DFT results

Compound & System & Functional & Electron affinity [eV] \\
\hline
At2Pb & atomically thin sheet, bilayer, parallel stacking, At over Pb & HISS+SOC & 4.45 \\